HSE predicts that Ir_Zn in zinc-blende ZnS (F-43m) has a nearest-neighbor Ir-S distance (charge state -1) of 2.31 Å and a displacement of Ir from the lattice site in charge state -1 of 0.37 Å.